Calculated properties

the reaction CH3N(CH2)NH2* → CH3N(CH)NH2* + H* on Rh(111) was studied in RPBE//rev-vdW-DF2, where its activation energy (Ea) relative to the adsorbed reactant state equals 0.72 eV. the electron-induced cleavage of a free In(NH2)3 molecule into neutral In(NH2)2, the NH2⁺ fragment ion and 2 outgoing electrons was studied in r2SCAN-D4//ωB97X-D3(BJ) (remark: not checked against measurements), where its thermodynamic energy threshold E_thr at 0 K equals 13.83 eV. acac* + HCOOH* → Hacac* + HCOO* on Cu(111) (Hacac: acetylacetone (enol), acac: acetylacetonate) was studied in RPBE//rev-vdW-DF2 (remark: no saddle, as the path falls straight to the products), where its energy barrier of the proposed pathway from the isolated adsorbed reactants equals 0.27 eV. The reaction O-H* + Mo(cht)(CO)3 → O-Mo(CO)3(cht·H)* (Mo(cht)(CO)3 = tricarbonyl(cycloheptatriene)molybdenum) at a full inhibitor layer of butylphosphonic acid (bound by BuPO3H2 + OH* → PC4H10O3* + H2O; 3.4 per nm²) on a-SiO2 (4.1 OH/nm²) (1.45 nm² supercell) was studied in r2SCAN+rVV10 (remark: an unconfirmed saddle; one patch of a glass that a learned potential made; the slab has a lower form), where its reacting H–C bond distance at the saddle point equals 1.41 Å, its reacting Mo–O bond distance at the saddle point equals 2.80 Å, its reacting O–H bond distance at the saddle point equals 1.30 Å and its reacting Mo–C bond distance at the saddle point equals 2.33 Å. A C atom (in C2H6In; bonded to 3 H and In; one of 2 alike) of reacted InMe3 (split into C2H6ClIn (with Cl from the slab, with no bond to the surface) and CH3 (on Si)) on Si(111), with one Cl on each top Si atom (coverage 0.87 per nm²) was studied in HSE06 ΔSCF on r2SCAN+rVV10 geometries (remark: its lab check passed, but had no case like this; other products may be lower), where its C 1s binding energy (referenced to the vacuum level of the adsorbate-free surface, calibrated to one measured line) equals 288.85 eV. The reaction H2S(g) → S(surface) + H2(g) on bare RuAl(110) following sulfur adsorption, 12.0 × 10¹⁴ cm⁻² S added (1.00 nm² surface cell) was studied in rev-vdW-DF2//r2SCAN+rVV10 (remark: r2SCAN+rVV10 missed its lab check; a rebuilt layer, which a real surface needn't reach; r2SCAN+rVV10's magnetism here may be an artefact), where its mean energy of reaction for building up this coverage from zero equals -1.44 eV. Mg migration by the vacancy mechanism in θ-Al2O3 [C2/m] (path: the lowest for long-range travel along one line, on Al's site, paired with a vacancy of Al, charge -4) was studied in r2SCAN (remark: a rival form or path lies close; the pair may not be bound; not checked against measurements), where its migration barrier at a hydrostatic volumetric strain of -1.5% equals 2.800 eV, its migration barrier at a hydrostatic volumetric strain of +1.5% equals 2.460 eV, its migration energy at -2% biaxial strain in the (001) plane equals 3.175 eV, its migration energy at +2% biaxial strain in the (001) plane equals 2.008 eV, its diffusion barrier under uniaxial [100] loading, strain -1% equals 2.637 eV and its diffusion barrier under uniaxial [100] loading, strain +1% equals 2.617 eV. Within rev-vdW-DF2, cyclo[CH2CH2CH2CH2CH] adsorbed on Al-terminated γ-TiAl(110) is found to have a sum of net atomic Bader charges over the adsorbate of -0.75 e, a work function change upon adsorption at one adsorbate per 1.37 nm² of 0.00 eV and a highest harmonic vibrational frequency of the adsorbate of 2990 1/cm. aqueous-phase Si–O bond scission in the SiO2 cluster model Si(OH)3-OSiH3 by HF in the presence of H3PO4 (1 M pre-complexed etchant, +3 explicit H2O, associative route) was studied in PBE0-D3(BJ)/SMD//B3LYP-D4 (remark: this method missed its lab check; the change with temperature is unreliable), where its base-10 logarithm of the per-bond Eyring rate in s⁻¹ at 80 °C and a pre-associated etchant concentration of 1 mol L⁻¹ equals 3.7 and its base-10 logarithm of the per-bond Eyring rate in s⁻¹ at 160 °C and a pre-associated etchant concentration of 1 mol L⁻¹ equals 3.3. A germanium-for-silicon substitution in beta-Si3N4 (defect charge of 0) was studied in r2SCAN (remark: such values missed their lab check; the frozen core may make Si's shifts 10 to 20% too large), where its average change in silicon 2p binding energy from its perfect-crystal value for 2 atoms 2.9 Å from the defect center (initial-state approximation) equals -0.05 eV, its average change in silicon 2p binding energy from its perfect-crystal value for 2 atoms 3.0 Å from the defect center (initial-state approximation) equals -0.04 eV and its average change in silicon 2p binding energy from its perfect-crystal value for 4 atoms 3.1 Å from the defect center (initial-state approximation) equals -0.04 eV. A Zn atom (neighbours O at 1.92, 1.95 and 1.99 Å; H at 1.61 Å; nearest metal Zn at 2.50 Å; 1.61 Å from the defect) at an O vacancy holding one H (charge +1; as H on metal; the missing O was bonded to 1 In and 3 Zn; nearest metals Zn at 1.7 Å, In at 2.1 Å, Zn at 2.2 Å, Zn at 2.5 Å and Zn at 3.1 Å) in amorphous In-Zn oxide (In:Zn = 1:3) was studied in r2SCAN (remark: not checked against measurements; a learned potential made the glass; without the cell's charged background, about 0.2 eV higher per unit of positive charge; with the core hole its sign may differ), where its Zn 1s BE shift (initial state only) vs. mean Zn BE of the defect-free film equals 0.72 eV and its ΔEB(Zn 1s, initial state) with respect to the same site in the defect-free cell equals 0.44 eV. Within LDA on r2SCAN+rVV10 geometries, an isolated AlN(110) slab of 7 cation planes built from the B1 (Fm-3m) phase (unpassivated) (remark: not checked against measurements) is found to have an E_surf (mean of both faces) of 3.61 J/m^2, an energy relative to bulk wurtzite (P63mc) of 926.7 meV per cation, an energy of the crystal that it was cut from relative to the bulk wurtzite (P63mc) phase of 188.1 meV per cation and an absolute electrostatic potential energy difference between the vacuum regions on either side of the slab of 0.02 eV. An O atom (bonded to 1 In, 1 Ga and 2 Zn; 2.70 Å from the defect) at interstitial H (charge -1; as H on metal; nearest metals Zn at 1.7 Å, In at 1.9 Å, In at 2.8 Å, Zn at 3.0 Å and Zn at 3.2 Å) in a-InGaZnO (In:Ga:Zn = 3:1:2) was studied in r2SCAN (remark: such values missed their lab check; a learned potential made the glass; usually not the lowest form at this charge; includes a lasting rearrangement of the glass), where its oxygen-17 quadrupolar coupling C_Q equals -2.22 MHz and its asymmetry parameter of the nuclear quadrupole interaction equals 0.81. A surface Hf atom (bonded to 6 O, and to O of the adsorbate; 1.9 Å below the adsorbate-free surface's top heavy atom; one of 2 alike) beside intact adsorbed tricarbonyl(2,3-dimethylbutadiene)ruthenium on hydroxylated monoclinic HfO2 (-111) facet with 2.3 terminal OH and 2.3 μ-OH groups per nm² (areal coverage of 0.76 per square nanometer) was studied in r2SCAN ΔSCF on r2SCAN+rVV10 geometries (remark: its lab check passed, but had no case like this; less sure for a transition metal in a compound), where its Hf 4f7/2 CLS relative to the substrate component equals 0.15 eV, its Hf 4f7/2 initial-state shift vs. the substrate line equals 0.12 eV and its final-state relaxation term in BE(Hf 4f7/2) − BE(substrate Hf 4f7/2) equals 0.03 eV. Within r2SCAN+rVV10//rev-vdW-DF2, atomic H adsorbed on Ni/Si-terminated NiSi(111) precovered with 2.6 H per nm² (surface cell area 1.54 nm²) (remark: the same calculation in rev-vdW-DF2 missed its lab check on clean surfaces; the layer rearranges into a higher form than its reference, and a lower one may exist) is found to have a ΔE_form, H2(g) reference of -0.32 eV. gaseous SiCl2(NMe2)⁺ (singlet, cation of: dichloro(dimethylamido)silicon) was studied in ωB97X-D3(BJ), where its Hirshfeld charge on Si equals 0.62 e, its Hirshfeld atomic charge of each Cl equals 0.08 e and its Hirshfeld (stockholder) charge on the dimethylamido moiety equals 0.21 e. the reaction NiCp(NO)(g) + AlI3(g) + 9/2 H2(g) → NiAl(s) + CpH(g) + NH3(g) + H2O(g) + 3 HI(g) was studied in ωB97M(2) with measured sublimation enthalpies and rev-vdW-DF2's formation energy of the solid (remark: the same calculation in ωB97M-V missed its lab check), where its reaction enthalpy at 298 K equals -1.10 eV. Within transition-state theory on RPBE//r2SCAN+rVV10, the reaction Hf(NMe2)3* → Hf(NMe2)2* + NMe2* (further dissociation; following Hf(NMe2)4 → Hf(NMe2)3* + NMe2*; the grafted Hf is bonded to three Ge of the surface) on bare p(2×2) reconstruction of Ge(100), dimers buckled (1.28 nm² surface cell) (remark: not checked against measurements) is found to have a lg(k/s⁻¹), intermediate → TS, at 100 °C of -19.7, a lg(k/s⁻¹), intermediate → TS, at 200 °C of -13.0, a lg(k/s⁻¹), intermediate → TS, at 300 °C of -8.7 and a lg(k/s⁻¹), intermediate → TS, at 400 °C of -5.7. Within r2SCAN-D4//ωB97X-D3(BJ), the reactant complex of the gas-phase oxidative addition Ir(EtCp) + NH3 → IrH(EtCp)(NH2) (triplet electronic state) (remark: not checked against measurements; strong spin-orbit coupling is left out) is found to have a ΔH_298 with respect to the isolated reactants of -155.9 kJ/mol. The reaction SbH3(g) → SbH2* + H* (dissociative adsorption) at the two atoms of one dimer (bare Ge and bare Ge) on otherwise H-passivated Si(001)-2×1 surface (2.36 nm² surface cell) was studied in HSE06-D3(BJ)//r2SCAN+rVV10 (remark: r2SCAN+rVV10 missed its lab check on barriers), where its activation barrier relative to the adsorbed state equals 0.61 eV, its ETS − E(separated reactants) equals -0.38 eV and its reverse reaction barrier equals 2.00 eV. Within PBE0-D3(BJ)/SMD//B3LYP-D4, the aqueous cleavage of the Si-O bond of Si(OSiH3)F2-OSiH3 (a cluster model of SiO2) by water (helped by H2SO4) (3 further explicit waters, etchant at 1 mol/L, its parts already together, associative path) (remark: this method missed its lab check) is found to have a Gibbs energy change ΔG for forming the prereaction complex from the separated reactants at 25 °C of 34.8 kJ/mol, a G_rel of the 1st TS (forming Si–O bond, 25 °C, zero at separated reactants) of 60.7 kJ/mol, a ΔG of the first intermediate (adduct) vs. separated reactants at 25 °C of 50.8 kJ/mol, a free energy of the second transition state (2 hydrogen transfers) with respect to the isolated reactants at 25 °C of 53.8 kJ/mol, a Gibbs free energy of the second intermediate (adduct) relative to the separated reactants at 25 °C of 52.8 kJ/mol and a Gibbs free energy change from the isolated reactants to transition state 3 (silicon–oxygen bond scission) at 25 °C of 64.4 kJ/mol. a rutile TiO2 supercell (16 formula units) containing 1 oxygen vacancy and 2 Al substituting for Ti (film orientation: (110), strain: 50% of that for lattice match to SnO2, configuration: lowest-energy found, space group: Cm, axes: ideal rutile (a ≤ b)) was studied in PBEsol on r2SCAN+rVV10 geometries (remark: not checked against measurements; the rutile cell can't hold a distortion that may lower it; for one orientation of the dopants), where its ⟨Z*aa⟩ of Al equals 4.01 e, its mean Born effective charge Z*bb of Al equals 4.01 e, its mean aluminum Born dynamical charge along c equals 3.63 e, its ⟨Z*aa⟩ of Ti equals 5.41 e, its mean Born effective charge Z*bb of Ti equals 5.41 e and its mean titanium Born dynamical charge along c equals 6.40 e. Within RPBE//rev-vdW-DF2, Mo(CH3C(CH2)(CH3)N)((CH3)3CN)(N(CH3)2)2 adsorbed on Si-terminated hexagonal MoSi2(10-11) (remark: the same calculation in rev-vdW-DF2 missed its lab check; some starts fell apart, so it may be short-lived) is found to have a formation energy taking Mo(s), CH4(g), NH3(g) and H2(g) as the reference states of 14.29 eV. polar orthorhombic HfO2 (space group 29) with cation-site Mg at 3.12% and compensating O vacancies on 1.56% of the O sublattice ((111) film, biaxial strain ε = +3%, one Hf31MgO63 quasirandom cell, lowest-lying unconstrained +P to −P path found, 32 f.u.) was studied in r2SCAN (remark: not checked against measurements), where its switching barrier Eb equals 18.6 meV per formula unit.